Computed values

As2HO6P [#14]; r2SCAN+rVV10; formation energy per atom -1.59 eV atom⁻¹
CuRhSe4 [#12]; DFT-r2SCAN; Cu 3d PDOS at E_F (states/eV/Cu atom) 0.092; Rh 4d PDOS at E_F (states/eV/Rh atom) 0.25; Se 4p PDOS at E_F (states/eV/Se atom) 0.27
NaGdOSe [I-4m2]; DFT-r2SCAN; effective mass of electrons 0.79 m_0
Fe2HfNb [#225]; DFT-r2SCAN; L* value 80; CIELAB red-green coordinate a* 3; yellowness (b*) 0.00; colour coordinate C* (CIELAB) 3